First-principles data

DFT-r2SCAN predicts that ZnCd4Se2Te3 (Cm, #8) has a conduction-band effective mass of 0.09 m_0.